{"compound": "Sb4Se3", "space_group": "R-3m", "system": "+1% [1-100] uniaxial strain", "method": "rev-vdW-DF2", "remark": "without LO-TO splitting", "highest Γ-point phonon frequency [cm⁻¹]": 185}
{"compound": "potassium magnesium gallium oxide KMg2GaO4", "space_group": "I-42m", "method": "LDA", "remark": "doubtful: it includes the strain energy of another functional's geometry", "E_form [eV/atom]": -2.38}
{"compound": "potassium lithium bismuth antimonide K2Li4BiSb", "space_group": "Pmm2", "method": "HSE06", "E_form [eV/atom]": -0.62}
{"compound": "Ti5WAu2 intermetallic", "space_group": "P-4m2", "method": "PET-OMat-S (machine-learned potential)", "B0 [GPa]": 156}
{"compound": "HfZrAg2Cu2Al2", "space_group": "P-4m2", "method": "WC", "E_form [eV/atom]": -0.24}
{"compound": "lithium lutetium bismuth telluride Li2LuBiTe4", "space_group": "P2/m", "method": "BEEF-vdW", "calculated band gap [eV]": 1.35}
{"compound": "RbGeP", "space_group": "R3m", "method": "r2SCAN", "E_form [eV/atom]": -0.32}
{"compound": "Ba2MgAgAu4Zn4", "space_group": "C2/m", "method": "PBEsol", "cell volume per atom [A^3/atom]": 21.6}
{"compound": "Ti2FeCoAl8 intermetallic", "space_group": "I4/mmm", "method": "HISS", "magnetic moment per atom [μB per atom]": 0.11}
{"compound": "zirconium hafnium tantalum nitride ZrHf2TaN4", "space_group": "P2/m", "method": "SevenNet-0 (machine-learned potential)", "Hill shear modulus [GPa]": 77.16, "Young's modulus E in the Hill approximation [GPa]": 212.9, "Hill-averaged Poisson ratio": 0.380, "polycrystalline longitudinal elastic wave velocity vl [km/s]": 5.702, "transverse wave speed cT in a polycrystalline solid [km/s]": 2.510, "Debye temperature derived from elastic moduli [K]": 372.5}
{"compound": "PtCo2Pd", "space_group": "P4mm", "system": "on the lattice of FeCo2Pd", "method": "PET-OMat-S (machine-learned potential)", "frequency of the lowest Γ-point optical mode (negative values denote imaginary frequencies) [cm⁻¹]": 118.3}
{"compound": "In2Al3N5", "space_group": "R3m", "system": "at 15 GPa", "method": "evGW@r²SCAN", "calculated Eg (direct) [eV]": 2.631}
{"compound": "Sc3FeRh2 intermetallic", "space_group": "P4/mmm", "method": "vdW-DF2", "electronic DOS in a window of about ±0.2 eV centered on the Fermi energy [states/eV per atom]": 0.591, "maximum spin magnetic moment on a single atom [μ_B]": 0.000}
{"compound": "barium titanium selenide Ba3TiSe5", "space_group": "I4/mcm", "method": "r2SCAN", "hole conductivity effective mass (directional harmonic mean) [m_e]": 0.546}
{"compound": "kesterite-type Cu2ZnGeTe4", "system": "(001) in-plane biaxial strain of -1.5%", "method": "PBEsol", "frequency of the lowest Γ-point optical mode (negative values denote imaginary frequencies) [cm⁻¹]": 52.32}
{"compound": "MgLaNO", "space_group": "Pmc21", "method": "r2SCAN", "E_form [eV/atom]": -2.17}
{"compound": "strontium calcium scandium oxide SrCaSc4O8", "space_group": "F-43m", "method": "r²SCAN0", "calculated band gap [eV]": 6.55}
{"compound": "CdZnI3Br", "space_group": "P1", "method": "SCAN0", "calculated band gap [eV]": 4.44}
{"compound": "Sn5Si3", "space_group": "Pm", "method": "PBEsol", "E_form [eV/atom]": 0.14}
{"compound": "Cs2SiCl5I", "space_group": "I4mm", "method": "N12", "frequency of the lowest Γ-point optical mode (negative values denote imaginary frequencies) [cm⁻¹]": 29.14, "orientationally averaged electronic relative permittivity εr,∞": 2.729, "direction-averaged n(0)": 1.652, "birefringence (ne − no)": 0.033}
{"compound": "MgZr2Rh intermetallic", "space_group": "P4mm", "method": "r2SCAN", "basal-plane ρe-ph at room temperature [μΩ·cm]": 18.05, "phonon-induced electrical resistivity in the c direction at room temperature [μΩ·cm]": 21.88, "λe-ph": 0.221, "electron MFP at room temperature [nm]": 11.96}
{"compound": "Sr2ScO3Cl", "space_group": "P4/nmm", "system": "-1.5% [110] uniaxial strain", "method": "r2SCAN", "remark": "without LO-TO splitting", "highest Γ-point phonon frequency [cm⁻¹]": 656}
{"compound": "NbVCu2Ge4", "space_group": "P4mm", "method": "r2SCAN", "electronic DOS in a window of about ±0.2 eV centered on the Fermi energy [states/eV per atom]": 0.269}
{"compound": "indium lead fluoride In2PbF4", "space_group": "I4/mmm", "method": "LDA", "E_form [eV/atom]": -2.14}
{"compound": "SrPbHf2O6", "space_group": "Imm2", "system": "+2% uniaxial strain along [001], other dimensions held", "method": "r²SCANh", "calculated band gap [eV]": 4.70}
{"compound": "CsCl-type TiRu", "system": "-1.5% [111] uniaxial strain", "method": "r2SCAN", "frequency of the lowest Γ-point optical mode (negative values denote imaginary frequencies) [cm⁻¹]": 226.9}
{"compound": "SrCd3O4", "space_group": "Pm-3m", "method": "HSE06", "E_form [eV/atom]": -1.44}
{"compound": "cesium thallium vanadium selenide Cs2TlVSe4", "space_group": "I-42m", "system": "2 GPa", "method": "PBEsol", "calculated Eg (direct) [eV]": 1.546}
{"compound": "LaIr5Al2", "space_group": "I4/mmm", "system": "on the lattice of LaPt5Al2", "method": "PET-OMat-S (machine-learned potential)", "remark": "without LO-TO splitting", "highest Γ-point phonon frequency [cm⁻¹]": 326}
{"compound": "cadmium chromium fluoride CdCrF6", "space_group": "R-3", "system": "using the ZnCrF6 cell parameters", "method": "r2SCAN", "frequency of the lowest Γ-point optical mode (negative values denote imaginary frequencies) [cm⁻¹]": 119.8}
{"compound": "niobium zirconium carbide NbZr2C", "space_group": "Cmcm", "system": "(010) in-plane biaxial strain of +2%", "method": "PET-OMat-S (machine-learned potential)", "elastic strain energy [meV per atom]": 10.14, "average in-plane stress (σxx + σyy)/2 (tensile > 0) [GPa]": 4.614}
{"compound": "BaSrS2O6", "space_group": "R-3", "method": "PBEsol", "remark": "doubtful: two programs disagree under PBEsol", "electron effective mass m* [m_e]": 1.64}